First-principles data

## LuAl2GaO6 [Cm]
PBE results
volume: 11.5 Å³ per atom